Crystal	Case	Method	Remark	Substitutional energy of Ge at the Ti site (μ_Ge and μ_Ti from the pure solids) [eV]	ΔE_seg (this site minus the equivalent site at 4.0 Å depth) [eV]
Ge_Ti defect 1.3 Å beneath the Al-terminated (110) surface of Al3Ti	Ge relaxes off the site	RPBE on rescaled rev-vdW-DF2 geometries	the same calculation in rev-vdW-DF2 missed its lab check on pure metals	1.95	-0.02